Computed values

Within DFT (PBE), orthorhombic HfZr₃O₈ in Amm2 (-1.5% biaxial strain in (001), no Poisson relaxation) is found to have a mean nearest-neighbour (NN) spacing of 2.062 Å, a shortest Hf–neighbor distance in the first coordination shell of 2.052 Å and a longest center-to-vertex distance in the Hf coordination polyhedron of 2.055 Å.
Within DFT-LDA, trigonal Ti₂VCu₃ in P3m1 (in the Ti₂TaCu₃ lattice) is found to have a mean nearest-neighbour (NN) spacing of 2.631 Å and an average distance from the V site to its 12 nearest neighbors of 2.705 Å.
Within DFT (PBEsol), rhombohedral Cd₂AsI in R-3m (+2% biaxial strain in (10-10), no Poisson relaxation) is found to have a mean nearest-neighbour (NN) spacing of 2.886 Å, a shortest I–neighbor distance in the first coordination shell of 3.241 Å and a longest center-to-vertex distance in the I coordination polyhedron of 3.287 Å.
Within PBE+D3(BJ), trigonal Mo₂ReS₅Se in P3m1 (shear strain of +1.8% between the [1-100] and [0001] directions) is found to have a mean nearest-neighbour (NN) spacing of 2.410 Å, a shortest Se–neighbor distance in the first coordination shell of 2.518 Å and a longest center-to-vertex distance in the Se coordination polyhedron of 2.521 Å.
A two-dimensional crystal of InSbSe₂Te was studied in DFT (PBEsol), where its mean nearest-neighbour (NN) spacing equals 2.829 Å, its z_max − z_min of the atomic positions equals 6.670 Å, its a-axis lattice constant equals 4.045 Å and its average distance from the In site to its 6 nearest neighbors equals 2.806 Å.
Within DFT (PBEsol), a two-dimensional crystal of TaSnS₃Se (+2% in-plane biaxial strain) is found to have a mean nearest-neighbour (NN) spacing of 2.484 Å, a z_max − z_min of the atomic positions of 2.924 Å, a shortest Ta–neighbor distance in the first coordination shell of 2.348 Å and a longest center-to-vertex distance in the Ta coordination polyhedron of 2.667 Å.
Within DFT (PBE), cubic NaCaIn₃P₄ in P-43m (in the NaSrIn₃P₄ lattice) is found to have a mean nearest-neighbour (NN) spacing of 2.713 Å and an average distance from the Ca site to its 4 nearest neighbors of 2.809 Å.
orthorhombic Au₃Cu₃Sn₂ in Amm2 (shear strain of +3% between the [010] and [100] directions) was studied in DFT (PBEsol), where its mean nearest-neighbour (NN) spacing equals 2.656 Å, its shortest Sn–neighbor distance in the first coordination shell equals 2.719 Å and its longest center-to-vertex distance in the Sn coordination polyhedron equals 3.088 Å.
hexagonal Co₄InP in P-6m2 (in the Co₄GeP lattice) was studied in DFT (PBE), where its mean nearest-neighbour (NN) spacing equals 2.288 Å and its average distance from the In site to its 11 nearest neighbors equals 2.491 Å.
Within DFT (PBEsol), Cd2SnSe2Te in Imm2 (on the lattice of Ge2SnSe2Te) is found to have a mean nearest-neighbour (NN) spacing of 2.862 Å and an average distance from the Cd site to its 6 nearest neighbors of 2.900 Å.
Within DFT (PBEsol), a sheet of In2GaSe3 (+1% uniaxial strain along a shortest lattice vector, other dimensions held) is found to have a mean nearest-neighbour (NN) spacing of 2.555 Å, a z_max − z_min of the atomic positions of 5.497 Å, a shortest Ga–neighbor distance in the first coordination shell of 2.458 Å and a longest center-to-vertex distance in the Ga coordination polyhedron of 2.501 Å.
Within DFT (PBEsol), orthorhombic InGaPSb in Pmm2 (in the InGaPAs lattice) is found to have a mean nearest-neighbour (NN) spacing of 2.421 Å and an average distance from the Sb site to its 4 nearest neighbors of 2.594 Å.
tetragonal Li₅InP in P4/mmm (in the Pd₅InP lattice) was studied in DFT (PBE), where its mean nearest-neighbour (NN) spacing equals 2.497 Å and its average Li-site bond length (first coordination sphere) equals 2.705 Å.
Within DFT (PBEsol), a sheet of Bi2Te2Se is found to have a mean nearest-neighbour (NN) spacing of 2.895 Å, a z_max − z_min of the atomic positions of 6.817 Å, an a-axis lattice constant of 4.291 Å, a unit-cell edge length b of 9.547 Å and an average Bi-site bond length (first coordination sphere) of 3.032 Å.
MgZn3S4 in Pmm2 (+3% biaxial strain in the (001) plane, other dimensions held) was studied in DFT (PBE), where its mean nearest-neighbour (NN) spacing equals 2.416 Å, its shortest Zn–neighbor distance in the first coordination shell equals 2.396 Å and its longest center-to-vertex distance in the Zn coordination polyhedron equals 2.424 Å.
cubic VN in Fm-3m (in the NbN lattice) was studied in DFT (PBE), where its mean nearest-neighbour (NN) spacing equals 2.205 Å and its average distance from the V site to its 6 nearest neighbors equals 2.205 Å.